Simulation summary

CdCoTe2 [R3m] was studied in PBEsol (remark: not the ground state), where its energy of formation equals 0.03 eV/atom.
Within PET-MAD-S 1.6 (machine-learned potential), AlGa₂BP₄ [Pm] (-4.5% biaxial strain in the (001) plane, other dimensions held) is found to have an energy relative to the unstrained cell of 59.89 meV/atom and a mean in-plane stress, positive in tension of -13.04 GPa.
Within PBE+D3(BJ), a sheet of Sb₂Te₃ (+1% biaxial strain in its plane) is found to have a calculated smallest direct gap of 0.936 eV.
Ti₄WC₅ (titanium tungsten carbide) [R-3m] (+1% uniaxial strain along [0001]) was studied in SevenNet-0 (machine-learned potential), where its energy relative to the unstrained cell equals 0.839 meV/atom and its uniaxial stress, positive in tension equals 2.614 GPa.
CsCl-type AgLi [Pm-3m] was studied in r2SCAN, where its density of states within about 0.2 eV of the Fermi level equals 0.275 states/eV per atom.
Mn5Co4Ni [P4/mmm] was studied in PBEsol, where its spin polarisation near the Fermi level equals 64.02 % and its largest spin moment on one atom equals 3.161 μB.
elpasolite InKCs₂F₆ [Fm-3m] (+1.5% shear strain between [110] and [001]) was studied in LDA, where its energy relative to the unstrained cell equals 0.201 meV/atom and its shear stress equals 0.224 GPa.
PdNiOSe [Cm] was studied in PBEsol (remark: doubtful: it includes the strain energy of another functional's geometry), where its energy of formation equals -0.27 eV/atom.
Al₂SnSiO₆ [R3] was studied in HSE06@PBE, where its calculated smallest direct gap equals 3.436 eV.
Ni6AlSn2 [P-62m] was studied in MACE-MPA-0 (machine-learned potential), where its lowest optical phonon at the zone centre (negative if imaginary) equals 71.79 cm⁻¹.
BiNbO4 [Pnna] (+3% shear strain between [100] and [010]) was studied in WC, where its hole mass (harmonic mean over directions) equals 2.241 m_e.
CsRbBr₂ (cesium rubidium bromide) [R-3m] was studied in PBE+D3, where its shear modulus (Hill average) equals 5.53 GPa, its Young's modulus (Hill average) equals 14.06 GPa, its elastic constant C11 equals 17.05 GPa, its elastic constant C12 equals 5.58 GPa and its elastic constant C13 equals 8.01 GPa.
Pb3GeSn2 [I-4m2] (at 3 GPa) was studied in PBE+D3(BJ), where its density of states within about 0.2 eV of the Fermi level equals 0.172 states/eV per atom.
Within r2SCAN, marcasite-type RuSb₂ [Pnnm] (+1.5% biaxial strain in the (100) plane) is found to have an energy relative to the unstrained cell of 6.616 meV/atom and a mean in-plane stress, positive in tension of 3.281 GPa.
Within PBEsol, LiNbO3-type SnZnO₃ [R3c] (+1% uniaxial strain along [11-20]) is found to have a calculated smallest direct gap of 1.163 eV. Measurements on unstrained SnZnO3 (R3c) find a band gap of 3.4 eV.
Within PBEsol, α-CoSO₄ (spins ferromagnetic) is found to have a largest spin moment on one atom of 2.692 μB. When CoSO4 (CrVO4 type, Cmcm) is measured, the ordered moment is 3.3 μB (for Co).
Within PET-OMAD-S (machine-learned potential), GaAlO₃ (gallium aluminum oxide) [R3c] (+1.5% biaxial strain in the (10-10) plane) is found to have an energy relative to the unstrained cell of 5.308 meV/atom and a mean in-plane stress, positive in tension of 6.022 GPa.
Zn₄SSe₂Te [C2] was studied in HSE06@PBE, where its calculated band gap equals 2.08 eV.
Within PBEsol, Sc₃InGa₂N₆ (scandium indium gallium nitride) [Cm] (+0.75% biaxial strain in the (001) plane) is found to have a volume of 10.9 Å³/atom.
Mg4Se3Te [Cm] (-3% biaxial strain in the (001) plane) was studied in PBEsol, where its energy relative to the unstrained cell equals 9.507 meV/atom and its mean in-plane stress, positive in tension equals -1.850 GPa.
α-Co [P6₃/mmc] was studied in PBE, where its density of states within about 0.2 eV of the Fermi level equals 0.883 states/eV per atom, its spin polarisation near the Fermi level equals -65.45 % and its largest spin moment on one atom equals 1.630 μB. Experiment gives Co (P63/mmc) an ordered moment of 1.72 μB (for Co, 0 K, neutron diffraction).
Ge₅SiN₈ [R-3m] (+1% biaxial strain in the (10-10) plane) was studied in HSE06@PBE, where its calculated smallest direct gap equals 3.214 eV.
SnGe₃Te₄ [R-3m] (+2.4% biaxial strain in the (10-10) plane, other dimensions held) was studied in PBEsol, where its mean distance to the nearest neighbour equals 3.005 Å, its shortest distance from Ge to its first shell of neighbours equals 2.982 Å and its longest distance from Ge to its first shell of neighbours equals 3.025 Å.
Within PBE+D3(BJ), Fe₄SeTe₃ [P4mm] is found to have a density of states within about 0.2 eV of the Fermi level of 0.653 states/eV per atom, a spin polarisation near the Fermi level of 22.66 % and a largest spin moment on one atom of 1.970 μB.
RbH (rubidium hydride) [Fm-3m] (on the lattice of KH) was studied in PBE, where its static permittivity equals 6.8.
Ti₂HfGeO₈ [Pm] was studied in PBEsol, where its volume equals 17.2 Å³/atom.
Within GFN1-xTB (tight binding), anatase (TiO₂) (-1% biaxial strain in the (100) plane) is found to have an energy relative to the unstrained cell of 0.784 meV/atom and a mean in-plane stress, positive in tension of -1.286 GPa.
PtH₄ (platinum hydride) [I4₁md] (+2% biaxial strain in the (001) plane, other dimensions held) was studied in PBEsol, where its lowest optical phonon at the zone centre (negative if imaginary) equals 113.4 cm⁻¹.
Within r²SCAN+rVV10, intermetallic CoPtNi₂ [Pmmm] is found to have a density of states within about 0.2 eV of the Fermi level of 0.951 states/eV per atom, a mean Fermi velocity of 3.188 10⁵ m/s, a spin polarisation near the Fermi level of -66.75 % and a largest spin moment on one atom of 2.020 μB.
A sheet of Ga₄SeS₃ (+1.6% uniaxial strain in its plane, at right angles to a shortest lattice vector) was studied in r²SCAN+D3(BJ), where its mean electron mass equals 0.21 m_e.
Within LDA, In2AsSb [P-4m2] is found to have an energy of formation of 0.02 eV/atom.
Within PBE, NiAs-type MnSb (+1% biaxial strain in the (0001) plane) is found to have a strain normal to the (0001) plane of -0.563 %.